Simulation summary

VASP (PBE, half hole) predicts that H–Si–S–Si–Br dimers at −2% strain has a right-atom Si 2p core level shift of 1.33 eV.

r2SCAN+rVV10 predicts that Tl3SbO3 [P21/c] has a formation energy of -1.02 eV/atom.